(010) surface of NiSi (indexed in Pnma with b as the shortest axis), initially clean, following adsorption of 3.5 sulfur atoms per nm², 1.13 nm^2 surface supercell
functional: r²SCAN+rVV10
remark: a rebuilt layer, which a real surface needn't reach; from a provisional projection; the starting surface has a lower form
mean ICOHP of the intact back bonds to Ni, Si before the modification (surface Si bonded to 1 S of the added atoms): -2.22 eV
mean ICOHP of the intact back bonds to Ni, Si after the modification (surface Si bonded to 1 S of the added atoms): -2.18 eV